PBEsol predicts that monoclinic InScGe2O7 (space group C2) has a lowest optical phonon at the zone centre (negative if imaginary) of 13.45 cm⁻¹, a mean electronic relative permittivity of 3.937 and a long-wavelength refractive index (mean over directions) of 1.984.
LDA+U predicts that K3VO4 (space group I-42m) has a lowest optical phonon at the zone centre (negative if imaginary) of 63.88 cm⁻¹, a mean electronic relative permittivity of 2.710, a long-wavelength refractive index (mean over directions) of 1.646 and a birefringence (extraordinary less ordinary index) of 0.002.
PBEsol gives tetragonal Rh3Sn (space group I4/mmm) (ε_biax = -1% in the (100) plane) a lowest optical phonon at the zone centre (negative if imaginary) of 140.2 cm⁻¹.
PBEsol predicts that trigonal Ca2Au3 (space group P-3m1) has a lowest optical phonon at the zone centre (negative if imaginary) of 38.44 cm⁻¹.
LDA gives cubic NbRuAs (space group F-43m) a lowest optical phonon at the zone centre (negative if imaginary) of 205.8 cm⁻¹.
HSE06+D3(BJ) predicts that trigonal ordered WS1.25Se0.75 (space group P3m1) (at 1.5 GPa) has a lowest optical phonon at the zone centre (negative if imaginary) of 25.56 cm⁻¹.
LDA predicts that Li2CaOS (space group P4/mmm) has a lowest optical phonon at the zone centre (negative if imaginary) of -66.72 cm⁻¹.
MACE-MPA-0 (machine-learned potential) predicts that Ca4Mn4Sn3Ge (space group I4mm) (remark: not the ground state) has a lowest optical phonon at the zone centre (negative if imaginary) of 57.25 cm⁻¹.
r²SCAN gives CaSc2Pd3 (space group P4/mmm) a lowest optical phonon at the zone centre (negative if imaginary) of 60.85 cm⁻¹.
HSE06+D3(BJ) gives monoclinic N (space group C2/c) (at 4 GPa) a lowest optical phonon at the zone centre (negative if imaginary) of 93.88 cm⁻¹.
r2SCAN+D4 predicts that LiSr2CuO4 (space group P4/mmm) has a lowest optical phonon at the zone centre (negative if imaginary) of 115.8 cm⁻¹.
LDA gives trigonal Sn3Ge8C (space group P3m1) a lowest optical phonon at the zone centre (negative if imaginary) of 31.98 cm⁻¹.